[B2GP-PLYP-D3(BJ)//ωB97X-D3(BJ)] gas-phase dissociative ionization e⁻ + SnHEt → SnEt⁺ + H + 2 e⁻ (remark: not checked against measurements): thermodynamic threshold (T = 0 K) = 9.16 eV
[rev-vdW-DF2] clean alpha-Al2O3 (0001), ordered monolayer of the thiol C11H24OS (R-SH → RS* + H*, R = 11-hydroxyundecyl, H* on a surface anion), grafting density 5.11 molecules/nm², 1 per simulation cell (remark: not checked against measurements): monolayer formation energy per molecule from the uncoated substrate and the vapor (negative values favorable) = -2.34 eV, grafting energy per unit area from the vapour onto the ungrafted surface (negative = favourable) = -12.0 eV/nm²